Calculated properties

LAK on r2SCAN geometries run on amorphous InGaZnO4 of low density (5.53 g/cm³), O atom (bonded to 2 In and 1 Zn; 3.80 Å from the defect) at an O vacancy holding two H (charge +2; as one H on metal and a hydroxyl; the missing O was bonded to 2 In and 2 Zn; nearest metals In at 1.9 Å, In at 2.1 Å, Zn at 2.4 Å, Zn at 3.1 Å and Ga at 3.6 Å) (remark: such values missed their lab check; a learned potential made the glass; the sign means little, as η is near 1) finished: quadrupole coupling C_Q of ¹⁷O = -3.22 MHz